Calculated properties

DFT (r2SCAN) gives a K substitutional on Sr (12-fold site) in Ruddlesden–Popper Ti₂Sr₃O₇ (1 in every 6 substituted) a substitution energy of 4.90 eV.
DFT (PBEsol) predicts that PdIn₁₅Sb₁₆ (I4̄3m, no. 217) has a calculated electronic gap between occupied and empty levels of 0.000 eV.